Computed values

Task: estimate the HSE06+SOC result for free holes in Sr2MgCrN4 (Pmmn).
Answer: 300 K Seebeck coefficient when doped to 1e+18 carriers per cubic centimeter 639 uV/K, 300 K Seebeck coefficient when doped to 1e+19 carriers per cubic centimeter 442 uV/K, 300 K Seebeck coefficient when doped to 1e+20 carriers per cubic centimeter 255 uV/K and 300 K Seebeck coefficient when doped to 1e+21 carriers per cubic centimeter 99 uV/K

Task: estimate the r2SCAN+SOC result for free holes in anti-K2NiF4-type Ba4Bi2O (remark: The undoped crystal's own electrons and holes change the coefficient by 10 μV/K or more up to 10¹⁸ per cm³ at 600 K and up to 10¹⁹ at 900 K, and the second set's often at heavier doping and lower temperature too. Those values hang on the gap, and on giving electrons and holes the same relaxation time. r2SCAN usually makes a gap too narrow. HSE06 gives these bands a gap of 0.48 eV).
Answer: 300 K Seebeck coefficient when doped to 1e+18 carriers per cubic centimeter 347 uV/K, 300 K Seebeck coefficient when doped to 1e+19 carriers per cubic centimeter 168 uV/K, 300 K Seebeck coefficient when doped to 1e+20 carriers per cubic centimeter 45 uV/K and 300 K Seebeck coefficient when doped to 1e+21 carriers per cubic centimeter 21 uV/K

Q: What does HSE06+SOC give for electrons in the conduction band of Ca2SnO4 (Cmce)?
A: The 300 K Seebeck coefficient when doped to 1e+18 carriers per cubic centimeter is -381 uV/K, the 300 K Seebeck coefficient when doped to 1e+19 carriers per cubic centimeter is -192 uV/K and the 300 K Seebeck coefficient when doped to 1e+20 carriers per cubic centimeter is -58 uV/K.

Q: What does HSE06+SOC give for holes in SrZn2Sb2 (P-3m1)?
A: The 300 K Seebeck coefficient when doped to 1e+18 carriers per cubic centimeter is 233 uV/K, the 300 K Seebeck coefficient when doped to 1e+19 carriers per cubic centimeter is 172 uV/K and the 300 K Seebeck coefficient when doped to 1e+20 carriers per cubic centimeter is 51 uV/K.

Q: What does r2SCAN+SOC give for free holes in C6H8Cl2N2O2Zn (Pc) (remark: The holes are so heavy that they may hop rather than move in bands, which the calculation assumes)?
A: The 300 K Seebeck coefficient when doped to 1e+18 carriers per cubic centimeter is 746 uV/K, the 300 K Seebeck coefficient when doped to 1e+19 carriers per cubic centimeter is 548 uV/K, the 300 K Seebeck coefficient when doped to 1e+20 carriers per cubic centimeter is 350 uV/K and the 300 K Seebeck coefficient when doped to 1e+21 carriers per cubic centimeter is 151 uV/K.

Task: estimate the r2SCAN+SOC result for free holes in rock-salt PbTe (remark: The undoped crystal's own electrons and holes change the coefficient by 10 μV/K or more up to 10¹⁸ per cm³ at 300 K, up to 10¹⁹ at 600 K and up to 10²⁰ at 900 K, and the second set's often at heavier doping and lower temperature too. Those values hang on the gap, and on giving electrons and holes the same relaxation time. r2SCAN usually makes a gap too narrow. HSE06 gives these bands a gap of 0.19 eV).
Answer: 300 K Seebeck coefficient when doped to 1e+18 carriers per cubic centimeter 240 uV/K, 300 K Seebeck coefficient when doped to 1e+19 carriers per cubic centimeter 149 uV/K, 300 K Seebeck coefficient when doped to 1e+20 carriers per cubic centimeter 143 uV/K and 300 K Seebeck coefficient when doped to 1e+21 carriers per cubic centimeter 51 uV/K

Q: What does HSE06+SOC give for free holes in K2LiAlP2 (Ibam)?
A: The 300 K Seebeck coefficient when doped to 1e+18 carriers per cubic centimeter is 614 uV/K, the 300 K Seebeck coefficient when doped to 1e+19 carriers per cubic centimeter is 416 uV/K, the 300 K Seebeck coefficient when doped to 1e+20 carriers per cubic centimeter is 218 uV/K and the 300 K Seebeck coefficient when doped to 1e+21 carriers per cubic centimeter is 52 uV/K.

Q: What does r2SCAN+SOC give for electrons in the conduction band of HfZr2N4 (Cmcm) (remark: The undoped crystal's own electrons and holes change the coefficient by 10 μV/K or more up to 10¹⁸ per cm³ at 300 K, up to 10¹⁹ at 600 K and up to 10²⁰ at 900 K, and the second set's often at heavier doping and lower temperature too. Those values hang on the gap, and on giving electrons and holes the same relaxation time. r2SCAN usually makes a gap too narrow. HSE06 gives these bands a gap of 0.71 eV)?
A: The 300 K Seebeck coefficient when doped to 1e+18 carriers per cubic centimeter is -424 uV/K, the 300 K Seebeck coefficient when doped to 1e+19 carriers per cubic centimeter is -244 uV/K, the 300 K Seebeck coefficient when doped to 1e+20 carriers per cubic centimeter is -93 uV/K and the 300 K Seebeck coefficient when doped to 1e+21 carriers per cubic centimeter is -25 uV/K.

Task: estimate the HSE06+SOC result for holes in Cs3As2Cl9 (P-3m1).
Answer: 300 K Seebeck coefficient when doped to 1e+18 carriers per cubic centimeter 517 uV/K, 300 K Seebeck coefficient when doped to 1e+19 carriers per cubic centimeter 320 uV/K, 300 K Seebeck coefficient when doped to 1e+20 carriers per cubic centimeter 138 uV/K and 300 K Seebeck coefficient when doped to 1e+21 carriers per cubic centimeter 30 uV/K

Q: What does r2SCAN+SOC give for free holes in La11Y5O24 (C2)?
A: The 300 K Seebeck coefficient when doped to 1e+18 carriers per cubic centimeter is 570 uV/K, the 300 K Seebeck coefficient when doped to 1e+19 carriers per cubic centimeter is 374 uV/K, the 300 K Seebeck coefficient when doped to 1e+20 carriers per cubic centimeter is 192 uV/K and the 300 K Seebeck coefficient when doped to 1e+21 carriers per cubic centimeter is 63 uV/K.

Q: What does r2SCAN+SOC give for free holes in Zr3O3N2 (Cmcm)?
A: The 300 K Seebeck coefficient when doped to 1e+18 carriers per cubic centimeter is 647 uV/K, the 300 K Seebeck coefficient when doped to 1e+19 carriers per cubic centimeter is 450 uV/K, the 300 K Seebeck coefficient when doped to 1e+20 carriers per cubic centimeter is 264 uV/K and the 300 K Seebeck coefficient when doped to 1e+21 carriers per cubic centimeter is 128 uV/K.

Task: estimate the r2SCAN+SOC result for holes in SrPtSi (P213) (remark: The undoped crystal's own electrons and holes change the coefficient by 10 μV/K or more up to 10²¹ per cm³ at 300 K, up to 10²¹ at 600 K and up to 10²¹ at 900 K, and the second set's often at heavier doping and lower temperature too. Those values hang on the overlap, and on giving electrons and holes the same relaxation time. HSE06 gives these bands no gap).
Answer: 300 K Seebeck coefficient when doped to 1e+18 carriers per cubic centimeter 7 uV/K, 300 K Seebeck coefficient when doped to 1e+19 carriers per cubic centimeter 7 uV/K, 300 K Seebeck coefficient when doped to 1e+20 carriers per cubic centimeter 7 uV/K and 300 K Seebeck coefficient when doped to 1e+21 carriers per cubic centimeter 7 uV/K

Task: estimate the r2SCAN+SOC result for electrons in the conduction band of GeTe (Pnma) (remark: The undoped crystal's own electrons and holes change the coefficient by 10 μV/K or more up to 10¹⁹ per cm³ at 600 K and up to 10¹⁹ at 900 K, and the second set's often at heavier doping and lower temperature too. Those values hang on the gap, and on giving electrons and holes the same relaxation time. r2SCAN usually makes a gap too narrow. HSE06 gives these bands a gap of 0.48 eV).
Answer: 300 K Seebeck coefficient when doped to 1e+18 carriers per cubic centimeter -450 uV/K, 300 K Seebeck coefficient when doped to 1e+19 carriers per cubic centimeter -260 uV/K, 300 K Seebeck coefficient when doped to 1e+20 carriers per cubic centimeter -87 uV/K and 300 K Seebeck coefficient when doped to 1e+21 carriers per cubic centimeter -30 uV/K

Q: What does r2SCAN+SOC give for electrons in the conduction band of NaCl-type TmBi (remark: The undoped crystal's own electrons and holes change the coefficient by 10 μV/K or more up to 10²¹ per cm³ at 300 K, up to 10²¹ at 600 K and up to 10²¹ at 900 K, and the second set's often at heavier doping and lower temperature too. Those values hang on the overlap, and on giving electrons and holes the same relaxation time. r2SCAN can close a real gap. In the DFT code and without spin-orbit coupling, HSE06 gives these bands no gap)?
A: The 300 K Seebeck coefficient when doped to 1e+18 carriers per cubic centimeter is -6 uV/K, the 300 K Seebeck coefficient when doped to 1e+19 carriers per cubic centimeter is -6 uV/K, the 300 K Seebeck coefficient when doped to 1e+20 carriers per cubic centimeter is -7 uV/K and the 300 K Seebeck coefficient when doped to 1e+21 carriers per cubic centimeter is -8 uV/K.

Task: estimate the r2SCAN+SOC result for electrons in the conduction band of Cd4ZnO5 (I4) (remark: The undoped crystal's own electrons and holes change the coefficient by 10 μV/K or more up to 10¹⁸ per cm³ at 300 K, up to 10¹⁹ at 600 K and up to 10¹⁹ at 900 K, and the second set's often at heavier doping and lower temperature too. Those values hang on the gap, and on giving electrons and holes the same relaxation time. r2SCAN usually makes a gap too narrow. HSE06 gives these bands a gap of 1.05 eV).
Answer: 300 K Seebeck coefficient when doped to 1e+18 carriers per cubic centimeter -233 uV/K, 300 K Seebeck coefficient when doped to 1e+19 carriers per cubic centimeter -94 uV/K and 300 K Seebeck coefficient when doped to 1e+20 carriers per cubic centimeter -25 uV/K

Q: What does r2SCAN+SOC give for electrons in Bi12SnO20 (I23)?
A: The 300 K Seebeck coefficient when doped to 1e+18 carriers per cubic centimeter is -541 uV/K, the 300 K Seebeck coefficient when doped to 1e+19 carriers per cubic centimeter is -344 uV/K, the 300 K Seebeck coefficient when doped to 1e+20 carriers per cubic centimeter is -161 uV/K and the 300 K Seebeck coefficient when doped to 1e+21 carriers per cubic centimeter is -44 uV/K.

Task: estimate the HSE06+SOC result for electrons in the conduction band of Bi2O3 (Pbcn).
Answer: 300 K Seebeck coefficient when doped to 1e+18 carriers per cubic centimeter -432 uV/K, 300 K Seebeck coefficient when doped to 1e+19 carriers per cubic centimeter -238 uV/K, 300 K Seebeck coefficient when doped to 1e+20 carriers per cubic centimeter -81 uV/K and 300 K Seebeck coefficient when doped to 1e+21 carriers per cubic centimeter -19 uV/K

Q: What does r2SCAN+SOC give for free holes in TiS5 (Cmcm) (remark: The undoped crystal's own electrons and holes change the coefficient by 10 μV/K or more up to 10¹⁹ per cm³ at 300 K, up to 10¹⁹ at 600 K and up to 10²⁰ at 900 K, and the second set's often at heavier doping and lower temperature too. Those values, of which some even have their sign reversed, hang on the gap, and on giving electrons and holes the same relaxation time. r2SCAN usually makes a gap too narrow. HSE06 gives these bands a gap of 0.06 eV)?
A: The 300 K Seebeck coefficient when doped to 1e+18 carriers per cubic centimeter is 19 uV/K, the 300 K Seebeck coefficient when doped to 1e+19 carriers per cubic centimeter is 115 uV/K and the 300 K Seebeck coefficient when doped to 1e+20 carriers per cubic centimeter is 40 uV/K.

Q: What does r2SCAN+SOC give for electrons in the conduction band of Hg4TeS3 (Pmn21) (remark: The undoped crystal's own electrons and holes change the coefficient by 10 μV/K or more up to 10¹⁸ per cm³ at 300 K, up to 10¹⁹ at 600 K and up to 10¹⁹ at 900 K, and the second set's often at heavier doping and lower temperature too. Those values hang on the gap, and on giving electrons and holes the same relaxation time. r2SCAN usually makes a gap too narrow)?
A: The 300 K Seebeck coefficient when doped to 1e+18 carriers per cubic centimeter is -82 uV/K and the 300 K Seebeck coefficient when doped to 1e+19 carriers per cubic centimeter is -46 uV/K.

Task: estimate the r2SCAN+SOC result for electrons in the conduction band of stannite Cu2MgSnS4 (remark: The undoped crystal's own electrons and holes change the coefficient by 10 μV/K or more up to 10¹⁸ per cm³ at 900 K, and the second set's often at heavier doping and lower temperature too. Those values hang on the gap, and on giving electrons and holes the same relaxation time. r2SCAN usually makes a gap too narrow. HSE06 gives these bands a gap of 1.47 eV).
Answer: 300 K Seebeck coefficient when doped to 1e+18 carriers per cubic centimeter -274 uV/K, 300 K Seebeck coefficient when doped to 1e+19 carriers per cubic centimeter -110 uV/K and 300 K Seebeck coefficient when doped to 1e+20 carriers per cubic centimeter -34 uV/K

Q: What does r2SCAN+SOC give for electrons in the conduction band of C14H6AgN7O3 (Cm) (remark: The undoped crystal's own electrons and holes change the coefficient by 10 μV/K or more up to 10¹⁸ per cm³ at 900 K, and the second set's often at heavier doping and lower temperature too. Those values hang on the gap, and on giving electrons and holes the same relaxation time. r2SCAN usually makes a gap too narrow. HSE06 gives these bands a gap of 2.79 eV)?
A: The 300 K Seebeck coefficient when doped to 1e+18 carriers per cubic centimeter is -711 uV/K, the 300 K Seebeck coefficient when doped to 1e+19 carriers per cubic centimeter is -513 uV/K, the 300 K Seebeck coefficient when doped to 1e+20 carriers per cubic centimeter is -316 uV/K and the 300 K Seebeck coefficient when doped to 1e+21 carriers per cubic centimeter is -125 uV/K.

Q: What does r2SCAN+SOC give for free holes in CsSnPS4 (Pnma)?
A: The 300 K Seebeck coefficient when doped to 1e+18 carriers per cubic centimeter is 626 uV/K, the 300 K Seebeck coefficient when doped to 1e+19 carriers per cubic centimeter is 428 uV/K, the 300 K Seebeck coefficient when doped to 1e+20 carriers per cubic centimeter is 229 uV/K and the 300 K Seebeck coefficient when doped to 1e+21 carriers per cubic centimeter is 38 uV/K.

Task: estimate the HSE06+SOC result for electrons in the conduction band of Y2VO4(PO4) (I-4m2).
Answer: 300 K Seebeck coefficient when doped to 1e+18 carriers per cubic centimeter -564 uV/K, 300 K Seebeck coefficient when doped to 1e+19 carriers per cubic centimeter -367 uV/K, 300 K Seebeck coefficient when doped to 1e+20 carriers per cubic centimeter -181 uV/K and 300 K Seebeck coefficient when doped to 1e+21 carriers per cubic centimeter -53 uV/K

Q: What does HSE06+SOC give for electrons in BaHCl (P4/nmm)?
A: The 300 K Seebeck coefficient when doped to 1e+18 carriers per cubic centimeter is -418 uV/K, the 300 K Seebeck coefficient when doped to 1e+19 carriers per cubic centimeter is -226 uV/K and the 300 K Seebeck coefficient when doped to 1e+20 carriers per cubic centimeter is -75 uV/K.